Calculated properties

Ba₂NiP (R3m, #160), neutral Ni-on-P antisite, 28-atom cell; DFT (r2SCAN); mean outward relaxation of the nearest neighbours around the defect: 0.154 Å; displacement d_max of the most displaced host atom: 0.154 Å
CoNiP₄W₂ (P3̄m1, #164), neutral Ni-on-Co antisite, 32-atom cell; DFT (r2SCAN); mean outward relaxation of the nearest neighbours around the defect: 0.030 Å; displacement d_max of the most displaced host atom: 0.031 Å
Zr10Ga3Bi3 (P-62m), neutral Zr vacancy (next to 2 Bi, 3 Ga and 10 Zr), 32-atom cell; DFT (r2SCAN); mean outward relaxation of the nearest neighbours around the defect: 0.009 Å; displacement d_max of the most displaced host atom: 0.145 Å
YInGeS4 (P21), neutral Y-on-In antisite, 28-atom cell; DFT (PBEsol); mean outward relaxation of the nearest neighbours around the defect: -0.245 Å; displacement d_max of the most displaced host atom: 0.965 Å
Ga4Al2NP5 (P3m1), neutral Al vacancy (site 2 of 2), 36-atom cell; DFT (PBEsol); mean outward relaxation of the nearest neighbours around the defect: -0.239 Å; displacement d_max of the most displaced host atom: 0.310 Å
WRuIr2O8 (Cmm2), neutral O vacancy (site 2 of 4), 24-atom cell; DFT (r2SCAN); mean outward relaxation of the nearest neighbours around the defect: -0.144 Å; displacement d_max of the most displaced host atom: 0.225 Å
HfFe6Ga6 (Immm), neutral Hf-on-Ga antisite (site 1 of 3), 26-atom cell; DFT (r2SCAN); mean outward relaxation of the nearest neighbours around the defect: 0.020 Å; displacement d_max of the most displaced host atom: 0.377 Å
Hf3Co8Cu (R3m), neutral Co vacancy (site 4 of 4), 36-atom cell; DFT (PBEsol); mean outward relaxation of the nearest neighbours around the defect: -0.024 Å; displacement d_max of the most displaced host atom: 0.085 Å
Sr2BiF2 (I4/mmm), neutral Bi vacancy, 25-atom cell; DFT (r2SCAN); mean outward relaxation of the nearest neighbours around the defect: -0.039 Å; displacement d_max of the most displaced host atom: 0.174 Å
UPd2S4 (C2/c), neutral S-on-Pd antisite, 28-atom cell; DFT (PBEsol); mean outward relaxation of the nearest neighbours around the defect: -0.022 Å; displacement d_max of the most displaced host atom: 0.128 Å
ordered Hf₀.₇₅Zr₀.₂₅Co (R3̄m, #166), neutral Hf-site vacancy (site 2 of 2), 32-atom cell; DFT (r2SCAN); mean outward relaxation of the nearest neighbours around the defect: 0.120 Å; displacement d_max of the most displaced host atom: 0.165 Å
In3GaPSb3 (R3m), neutral Sb vacancy (next to 1 Ga and 3 In), 32-atom cell; DFT (r2SCAN); mean outward relaxation of the nearest neighbours around the defect: -0.264 Å; displacement d_max of the most displaced host atom: 0.488 Å
MoTa₇ (Pmmm, #47), neutral Ta-on-Mo antisite, 32-atom cell; DFT (r2SCAN); mean outward relaxation of the nearest neighbours around the defect: 0.047 Å; displacement d_max of the most displaced host atom: 0.057 Å
NbO₃Pb (Pm3̄m, #221), neutral Pb-site vacancy, 40-atom cell; DFT (r2SCAN); mean outward relaxation of the nearest neighbours around the defect: 0.057 Å; displacement d_max of the most displaced host atom: 0.057 Å
Ba₂FeO₆Ta (P4/mmm, #123), neutral O-site vacancy (next to 2 Fe), 30-atom cell; DFT (r2SCAN) (remark: not the ground state); mean outward relaxation of the nearest neighbours around the defect: 0.106 Å; displacement d_max of the most displaced host atom: 0.148 Å
ordered CaIrGe₀.₅Si₀.₅ (P4mm, #99), neutral Si-site vacancy, 24-atom cell; DFT (r2SCAN); mean outward relaxation of the nearest neighbours around the defect: -0.020 Å; displacement d_max of the most displaced host atom: 0.121 Å